Crystal & Symmetry & Method & Remark & net magnetization [μB per atom] \\
\hline
LaScCu2 & P4/mmm, tetragonal & r²SCAN & - & 0.0 \\
RaBaPt2P2 & P21 & r²SCAN & - & 0.0 \\
C$_{11}$H$_{6}$O$_{10}$ & P2$_{1}$/c & r²SCAN & - & 0.0 \\
Ba2Pb2Ti3O10 & Fmm2 & r2SCAN+rVV10 & - & 0.0 \\
Rb2Pt3Tl5 & P6/mmm & r²SCAN & - & 0.0 \\
CdSb$_{2}$O$_{6}$ & P-31m & r²SCAN & - & 0.0 \\
ErNi2As2 & I4/mmm & r²SCAN & 4f moments left out & 0.0 \\
niobium molybdenum oxide (Nb$_{2}$Mo$_{3}$O$_{14}$) & Cm & r2SCAN+rVV10 & - & 0.0 \\
Ba2SbBr & R-3m & r2SCAN+rVV10 & - & 0.0 \\
Th$_{2}$TlC$_{2}$Te$_{2}$ & C2/m & r2SCAN+rVV10 & - & 0.0 \\
kyanite-type Al$_{2}$GeO$_{5}$ & P-1 & r²SCAN & - & 0.0 \\
calcium magnesium hydride (Ca$_{2}$MgH$_{6}$) & P-3m1 & r²SCAN & - & 0.0 \\
calcium copper silicide (Ca$_{3}$Cu$_{2}$Si$_{2}$) & C2/m & r²SCAN & - & 0.0 \\
4H-PbI$_{2}$ & P6$_{3}$mc & r2SCAN+rVV10 & - & 0.0 \\
thorium vanadium nitride (Th$_{2}$VN$_{3}$) & Immm & r²SCAN & - & 0.0 \\
Pd$_{3}$Sb$_{2}$Se$_{2}$ & P-3m1 & r²SCAN & - & 0.0 \\
cesium lanthanum zinc telluride (CsLaZnTe$_{3}$) & Cmcm & r2SCAN+rVV10 & - & 0.0 \\
iridium indium boride (Ir$_{3}$In$_{3}$B) & P-62m & r²SCAN & - & 0.0 \\
LaYNi$_{3}$ intermetallic & Cmc2$_{1}$ & r²SCAN & - & 0.0 \\
CaPd3 & Pm-3m & PBE & - & 0.0 \\
holmium nickel antimonide (Ho$_{2}$NiSb$_{2}$) & P-4m2 & r²SCAN & 4f moments left out & 0.0 \\
cubic spinel ZnAl$_{2}$S$_{4}$ & - & r²SCAN & - & 0.0 \\
europium lead antimonide (EuPb$_{2}$Sb$_{2}$) & P-3m1 & r2SCAN+rVV10 & the magnetic order is undecided & 1.4 \\
hafnium ruthenium germanide (HfRuGe) & P-62m & r²SCAN & - & 0.0 \\